DFT results

[DFT (r2SCAN)] ordered Mg₀.₅Hg₀.₅S in P4̄m2: mass density = 4.95 g/cc, E_hull (compound itself excluded from the hull) = 37 meV/atom, cohesion energy = 2.94 eV atom⁻¹
[evGW0 from r2SCAN] ZnAlON in R3m: smallest direct gap from eigenvalue self-consistent GW0 = 4.61 eV
[DFT (r2SCAN)] ScSi(010) surface in Pnma: E_surf = 1.42 J m⁻²
[ensemble Monte Carlo (on r2SCAN's valleys corrected by HSE06)] LiMgIn₃P₄ in I222, bands: hse06, direction: fastest, kelvin: 300, field: 100, length: 50: average electron transit velocity for the first 50 nm traveled in a 100 kV/cm field = 3.19 10⁷ cm/s, electron drift mobility in the field direction from Monte Carlo simulation = 1700 cm² V⁻¹ s⁻¹
[DFT (r2SCAN)] Pb₂LaCu₃O₇ in Pmmm: mean atomic volume = 13.2 Å3/atom
[r2SCAN, from the Fermi surface] HfVSi in P4/nmm: average plasma frequency ωp = 3.82 eV
[r2SCAN+D4] MoO₂ in P6₃/mmc: net magnetic moment μ = 0.00 μ_B/atom
[hybrid DFT (HSE06)] PdBr2 in Pnma: computed bandgap = 2.02 eV
[DFT (r2SCAN)] ScBe₆C₄ in R3̄m: electrical resistivity due to phonon scattering at 300 K in the direction of highest conductivity, calculated with r²SCAN = 11.08 micro-ohm cm, resistivity anisotropy ρ_max/ρ_min (r2SCAN) = 1.43, ρph(77 K) from Ziman's formula with r2SCAN = 0.23 micro-ohm cm, temperature coefficient of the phonon-limited resistivity at 300 K = 0.642 % per K, electron transport lifetime τtr at 300 K (Drude model, r2SCAN) = 22.8 fs, plasma energy ħω_p (r2SCAN) = 4.17 eV
[a fit to the RPA's screening (on r2SCAN's bands)] Zr₄O₅N₂ in I4cm: screening parameter μ = 1.43 Å⁻¹
[r2SCAN+rVV10] PbSn in Immm: mean atomic volume = 29.4 Å3/atom
[phonons at Γ and the response to a field (r2SCAN)] LiTiPdIn in F4̄3m, temperature: 600, bands: hse06, carriers: holes, doping: 19: static permittivity entered in the AMSET transport calculation = 32.4, effective polar phonon frequency in energy units = 27 meV